Within PBEsol, rhombohedral SiGe (No. 166) is found to have a formation energy of 0.0 eV per atom.